{"formula": "InGa5N6", "sg": "Cm", "case": "+1% uniaxial strain along [100]", "xc": "MACE-MPA-0 (machine-learned potential)", "strain energy [meV/atom]": 0.863, "σ_uniaxial (tensile > 0) [GPa]": 2.290}
{"formula": "Ti3Ta3Al2C4", "sg": "#164", "xc": "PET-OMat-S (machine-learned potential)", "volume [Å³/atom]": 13.2}